Computed values

Formula  Space group  Case  Method  Transverse sound velocity v_t of the polycrystalline aggregate [km/s]  Debye temperature (elastic) [K]
InAl2SbAs2  I-4m2, no. 119  -  PBE  2.648  290.1
AlBPSb  P3m1, no. 156  ε_[0001] = +0.8%, uniaxial  PBEsol  3.791  465.2